[rev-vdW-DF2] CH3CH(CH3)OH(ads) → CH3C(CH3)OH(ads) + H(ads) on Mo(110) at an I precoverage of 5.3 nm⁻², slab area 1.12 × 10⁻¹⁴ cm² per cell (remark: this method missed its lab check on clean surfaces' barriers; the layer rearranges into a higher form than its reference, and a lower one may exist): activation energy from the adsorbed reactant = 1.68 eV, transition-state energy relative to the gas-phase reactant = 0.95 eV, change in transition-state energy from the clean surface, with both energies relative to the gas = 1.10 eV
[r2SCAN+rVV10//rev-vdW-DF2] the reaction Ir(CF3C(O)CC(CF3)O)(CO)2* → Ir(CO)2* + CF3C(O)CC(CF3)O* on Ir(100) (remark: the same calculation in rev-vdW-DF2 missed its lab check): activation energy from the adsorbed reactant = 0.21 eV
[optB88-vdW//rev-vdW-DF2] MoO2Cl2(ads) → MoOCl2(ads) + O(ads) on Mo3Si(110) (Si termination, I precoverage 5.9 nm⁻²), slab area 1.35 × 10⁻¹⁴ cm² per cell (remark: the same calculation in rev-vdW-DF2 missed its lab check on clean surfaces' barriers; the barrier may be far too high, as the path may not begin at the reactant's lowest pose; the saddle has no imaginary mode on a rigid slab; the layer rearranges into a higher form than its reference, and a lower one may exist): activation energy from the adsorbed reactant = 0.74 eV, transition-state energy relative to the gas-phase reactant = 0.00 eV
[r2SCAN+rVV10//rev-vdW-DF2] reaction Cu(dmap)2* → Cu(dmap)* + dmap* on Al-terminated θ-CuAl2(001) precovered with 2.7 CH3CH(CH2)CH3 per nm², 1.83 nm² cell, dmap: 1-dimethylamino-2-propoxide (remark: the same calculation in rev-vdW-DF2 missed its lab check on clean surfaces' barriers; the surface itself rearranges; the layer rearranges into a higher form than its reference, and a lower one may exist; the search may have missed a lower arrangement of the layer): activation energy from the adsorbed reactant = 0.10 eV
[rev-vdW-DF2] dissociation of adsorbed CH3CH(CH3)NCH into adsorbed CH3C(CH3)NCH and H on Ni/Si-terminated NiSi(010) (b < a < c setting) (remark: this method missed its lab check): activation energy from the adsorbed reactant = 0.53 eV
[RPBE//rev-vdW-DF2] CH3CH(CH3)OH(ads) → CH3CH(CH2)OH(ads) + H(ads) on Ru(0001) at a Cl precoverage of 5.9 nm⁻², slab area 1.02 × 10⁻¹⁴ cm² per cell: activation energy from the adsorbed reactant = 1.06 eV, change in transition-state energy from the clean surface, with both energies relative to the gas = 0.29 eV
[rev-vdW-DF2] reaction Ru(tmm)(CO)3* → Ru(tmm)(CO)2* + CO* on Al-terminated RuAl(100) precovered with 14.9 Al per nm², 1.61 nm² cell, tmm: trimethylenemethane (remark: this method missed its lab check on clean surfaces' barriers; the surface itself rearranges; an adsorbed state may be short-lived; the saddle has no imaginary mode on a rigid slab; the layer is metastable): activation energy from the adsorbed reactant = 0.10 eV
[optB88-vdW//rev-vdW-DF2] reaction Al(C2H5)3* → Al(C2H5)2* + C2H5* on the Al/Ni termination of NiAl(110) precovered by PF3 at 2.1 per nm², slab area 0.94 × 10⁻¹⁴ cm² per cell (remark: the same calculation in rev-vdW-DF2 missed its lab check on clean surfaces' barriers): activation energy from the adsorbed reactant = 0.07 eV, transition-state energy relative to the gas-phase reactant = -1.19 eV, change in transition-state energy from the clean surface, with both energies relative to the gas = -0.21 eV
[r2SCAN+rVV10//rev-vdW-DF2] the reaction Rh(EtCp)(chd)* → Rh(EtCp)* + chd* on Rh(111) precovered with 7.6 O per nm², 1.57 nm² cell, chd: 1,3-cyclohexadiene (remark: the same calculation in rev-vdW-DF2 missed its lab check on clean surfaces' barriers; the energy of spin polarization is rev-vdW-DF2's; the layer rearranges into a lower form than its reference; includes a transfer of charge that depends on the cell, and is probably overstated; the layer has a lower arrangement that the search missed; counts from the reactant's rearranged layer; the top may be too high, as its layer is in a higher form than the reactant's; the search may have missed a lower arrangement of the layer; DFT didn't follow the whole path; the slab's lower magnetic state isn't used): activation energy from the adsorbed reactant = 0.74 eV
[r2SCAN+rVV10//rev-vdW-DF2] reaction Al(EtCp)I2* → AlI2* + (EtCp)* on Al/Ir-terminated IrAl(110) (remark: the same calculation in rev-vdW-DF2 missed its lab check; an adsorbate's ring lies on the surface, and has nearly left its metal; further bonds break past the saddle): activation energy from the adsorbed reactant = 0.85 eV
[RPBE//rev-vdW-DF2] CH3CCH(ads) → CH3C(ads) + CH(ads) on mixed-terminated (Co/Si) CoSi2(110): activation energy from the adsorbed reactant = 1.82 eV, transition-state energy relative to the gas-phase reactant = 0.12 eV
[r2SCAN+rVV10//rev-vdW-DF2] the reaction SiH3N(CH3)2* → N(CH3)2* + SiH3* on Si-terminated tetragonal MoSi2(112) precovered with 3.6 (Cp) per nm², 1.65 nm² cell (remark: the same calculation in rev-vdW-DF2 missed its lab check on clean surfaces' barriers; the layer rearranges into a higher form than its reference, and a lower one may exist; the search may have missed a lower arrangement of the layer): activation energy from the adsorbed reactant = 1.47 eV, transition-state energy relative to the gas-phase reactant = 1.03 eV
[rev-vdW-DF2] reaction SiH3CH3* → SiH2CH3* + H* on Si-terminated PtSi(011) (axes b < a < c) precovered with 3.8 CH3 per nm², slab area 1.58 × 10⁻¹⁴ cm² per cell (remark: this method missed its lab check on clean surfaces' barriers): activation energy from the adsorbed reactant = 0.53 eV, reverse barrier height, Eb,rev, from products at infinite separation on the surface = 1.80 eV, transition-state energy relative to the gas-phase reactant = 0.20 eV
[rev-vdW-DF2] the reaction Hf(N(CH3)2)3(NH2)(Cp)* → Hf(N(CH3)2)2(NH2)(Cp)* + N(CH3)2* on Hf/N-terminated HfN(100) (remark: this method missed its lab check): activation energy from the adsorbed reactant = 0.49 eV
[optB88-vdW//rev-vdW-DF2] reaction Co(iPr-dad)2* → Co(CH3CH(CH3)NCHCNCH(CH3)CH3)(iPr-dad)* + H* on Co/Si-terminated CoSi(100) precovered with 3.8 I per nm², 1.56 nm² cell, iPr-dad: 1,4-diisopropyl-1,4-diazabutadiene (remark: the same calculation in rev-vdW-DF2 missed its lab check on clean surfaces' barriers; the search may have missed a lower arrangement of the layer): activation energy from the adsorbed reactant = 0.94 eV
[RPBE//rev-vdW-DF2] formation of AlCl2* and Cl* from AlCl3* on the Al/Sc-terminated Al3Sc(111) slab with N(CH3)2 preadsorbed at a surface density of 4.3 nm⁻², slab area 1.16 × 10⁻¹⁴ cm² per cell (remark: the layer rearranges into a higher form than its reference, and a lower one may exist; the saddle has no imaginary mode on a rigid slab; the surface itself rearranges; the reactant is unbound in this method, so this means little): activation energy from the adsorbed reactant = 0.64 eV